Computed values

1. free-standing θ-Al₂O₃(010) slab (C2/m) with 12 cation layers, indices defined for lattice constants 11.8, 2.9, 5.6 Å, nothing adsorbed: r²SCAN+rVV10 (remark: not checked against measurements) σ_surf along the 5.61 Å cell vector (tension-positive convention) -1.56 N/m, surface stress ⊥ 5.61 Å cell edge (+ tensile, − compressive) 0.45 N/m, absolute value of the shear surface stress τ_xy with x parallel to the 5.61 Å lattice vector 0.70 N/m